With r²SCAN+rVV10, we obtain for As2 Cl3 F3 (P-1) a calculated direct band gap of 4.69 eV.
With HSE06 hybrid DFT, we obtain for Cu1 Na1 Se3 Ti1 (Cmcm) an E_form of -1.03 eV per atom.